First-principles data

| Compound | Symmetry | Theory | Remark | Crystallographic density D_x [g cm⁻³] |
|---|---|---|---|---|
| CaYAu₄Zn₂ | P4/mmm | r2SCAN | elastically unstable | 11.1 |
| Ag₄OF₂ | I4/mmm | r2SCAN | elastically unstable | 7.12 |